formula & space group & case & theory & result \\
\hline
scandium zirconium oxide (Sc2Zr5O13) & R3, no. 146 & - & DFT-r2SCAN & E_form -3.73 eV/atom \\
lead bismuth telluride (PbBiTe3) & R3m, no. 160 & - & r²SCAN+rVV10 & average volume per atom 34.0 Å³/atom \\
CdZnTe2 & Pna21 & (120) surface & r²SCAN+rVV10 & γ_surf 0.36 J m-2 \\
lithium lanthanum antimonide (Li3LaSb2) & P-3m1, no. 164 & elements: metals & DFT-r2SCAN & lowest antisite pair formation energy 2.10 eV \\